* NiV [No. 123]: PBE net magnetization 0.00 μ_B/atom
* Pa<sub>4</sub>Th [No. 129]: r²SCAN net magnetization 0.00 μ_B/atom
* Y2Co2Ga [Immm]: r²SCAN net magnetization 0.48 μ_B/atom
* Al<sub>2</sub>CuPt<sub>4</sub>Co [No. 123]: r²SCAN net magnetization 0.27 μ_B/atom
* Sn<sub>2</sub>Zr<sub>2</sub>S<sub>7</sub> [No. 166]: r²SCAN+rVV10 net magnetization 0.00 μ_B/atom
* umangite (Cu<sub>3</sub>Se<sub>2</sub>): r²SCAN (remark: the magnetic order is undecided) net magnetization 0.11 μ_B/atom
* ScNi4Sn [F-43m]: r²SCAN net magnetization 0.00 μ_B/atom
* YSBr [No. 59]: rev-vdW-DF2 net magnetization 0.00 μ_B/atom
* Zn<sub>3</sub>H<sub>4</sub>Te<sub>3</sub> [No. 167]: r²SCAN net magnetization 0.00 μ_B/atom
* yttrium oxysulfate (Y<sub>2</sub>O<sub>2</sub>(SO<sub>4</sub>)) [No. 121]: r²SCAN net magnetization 0.00 μ_B/atom
* AlAcSi [No. 74]: r²SCAN net magnetization 0.00 μ_B/atom
* Sr3BN3 [P63/m]: r²SCAN net magnetization 0.00 μ_B/atom
* cubic perovskite cesium calcium chloride: r²SCAN+rVV10 net magnetization 0.00 μ_B/atom
* AuTh<sub>2</sub>Sb<sub>3</sub> [No. 115]: PBE net magnetization 0.00 μ_B/atom
* Au<sub>2</sub>Os<sub>3</sub>Hf<sub>4</sub>K [No. 123]: r²SCAN net magnetization 0.00 μ_B/atom
* K<sub>2</sub>VO<sub>6</sub>P [No. 11]: r²SCAN net magnetization 0.00 μ_B/atom
* S phase (Al<sub>2</sub>CuMg): PBEsol net magnetization 0.00 μ_B/atom
* lithium chlorosulfonate (LiSO<sub>3</sub>Cl) [No. 12]: r²SCAN+rVV10 net magnetization 0.00 μ_B/atom
* AlPt<sub>2</sub>Li [No. 225]: r²SCAN net magnetization 0.00 μ_B/atom
* PtCa<sub>4</sub>O<sub>6</sub> [No. 12]: r²SCAN net magnetization 0.00 μ_B/atom
* CdZrF6 [R-3]: r²SCAN net magnetization 0.00 μ_B/atom
* Hf<sub>2</sub>NiS<sub>6</sub> [No. 164]: r²SCAN+rVV10 net magnetization 0.00 μ_B/atom
* LaBaBrF<sub>4</sub> [No. 160]: r²SCAN+D3 net magnetization 0.00 μ_B/atom
* GaPt<sub>3</sub>Rh<sub>2</sub> [No. 12]: r²SCAN net magnetization 0.00 μ_B/atom
* Sn<sub>2</sub>CsBrCl<sub>4</sub> [No. 140]: r²SCAN+rVV10 net magnetization 0.00 μ_B/atom
* Al<sub>2</sub>SbAs [No. 122]: r²SCAN+D4 net magnetization 0.00 μ_B/atom
* Pb2ZnF6 [P42/ncm]: r²SCAN net magnetization 0.00 μ_B/atom
* lutetium monosilicide (LuSi) [No. 141]: PBE net magnetization 0.00 μ_B/atom
* cooperite (platinum monosulfide): r²SCAN+rVV10 net magnetization 0.00 μ_B/atom
* Al<sub>3</sub>Cd<sub>2</sub> [No. 164]: r²SCAN+rVV10 net magnetization 0.00 μ_B/atom
* Ti2Pt2In [P4/mbm]: r²SCAN net magnetization 0.00 μ_B/atom
* Sn<sub>3</sub>AuBa [No. 107]: PBE net magnetization 0.00 μ_B/atom